Computed values

compound; functional; work of separation [J/m²]; shortest distance across [Å]; interface dipole [eV]
cubic NaBr (110) grown on tetragonal PtS (101); r²SCAN+rVV10; 0.541; 2.52; -1.50
orthorhombic MgNb2O6 (100) grown on tetragonal CuBS2 (103); r²SCAN+rVV10; 0.975; 1.89; -1.89